Simulation summary

When TlIF6 (space group No. 148) is calculated with r2SCAN, averaged at 300 K, the mean hole mass is 1.80 mₑ.

When Li2SiTe3 (space group Cmc21) is calculated with r2SCAN+rVV10, the net moment is 0.00 μB per atom.

When WSe2 with 20% MoSe2, doped with 10^20.65 cm⁻³ Nb, grown at 1100 °C with anion share 0.75 and 10^−4 bar of hydrogen, annealed at 550 °C is calculated with VASP (PBEsol with hybrid band edges) (remark: in holes, at the solubility limit), the log10 of the doping limit per cm³ is 20.83.

We ran r2SCAN on Nb3C2S2 (space group No. 164) and found that its density is 5.89 g/cm³, its cohesive energy is 6.65 eV/atom and its states at Fermi level is 0.49 per eV per atom.

We ran VASP (PBEsol with hybrid band edges) on silicon grown at 1200 °C under a hydrogen partial pressure of 10^0 bar with gallium and tin concentrations of 10^20.35 and 10^20 cm⁻³ respectively and found that its log10 of the holes per cm³ is 20.35, its acceptor level is 0.0431 eV, its log10 of the solubility per cm³ is 20.04 and its supersaturation is 0.187 eV.

We ran DD-r2SCANH with spin-orbit coupling on RbBr2F (space group No. 194) and found that its calculated band gap is 4.76 eV.

When CN|Ge3|NC at +0.35% strain with 20×10¹² electrons per cm² is calculated with VASP (PBE, rigid bands), the Stark shift of the gap is -22 meV.

When Rb2B9C2N7 (space group No. 38) is calculated with r2SCAN, the mean surface energy of the equilibrium shape is 0.67 J/m².

We ran r2SCAN on lutetium oxychloride (space group No. 129) and found that its volume is 16.4 Å³ per atom.

When Li2YSiN3 (space group C2/m) is calculated with r2SCAN, the calculated least direct gap is 3.17 eV.

When ThSnF8 (space group No. 6) is calculated with r2SCAN+rVV10, the density is 5.35 g/cm³, the energy above competing phases is 61 meV/atom and the cohesive energy is 5.19 eV/atom.

We ran VASP (PBEsol) on a Σ5(310) Nb boundary containing B and C solutes and found that its boundary energy is -0.497 J/m², its segregation energy is -1.93 eV per solute and its embrittling potency is -1.36 eV per solute.

We ran our DFT code (r2SCAN) on the TiN/HfO2 (2.4 nm)/SiO2 (0.7 nm) stack with 1 Sc in the cap plane, 4 W in the contact plane and 2 O in the second plane and found that its threshold voltage is 0.139 V, its log10 of the gate leakage is -5.83 A/cm², its channel charge is 7.84 10¹²/cm² and its effective work function is 4.35 eV.

When the Ti/Si(110) interface with an interlayer of 3 atomic layers of AlP is calculated with PBEsol, the log10 of the density of mid-gap states is 13.58 per eV and cm², the work of separation is 2.06 J/m² and the pinning slope S is 0.12.

When Nb8AsSe (space group No. 38) is calculated with r2SCAN, the volume is 17.9 Å³ per atom.

We ran HSE06 on Zn3Be2Te5 (space group No. 5) and found that its net moment is 0.00 μB per atom.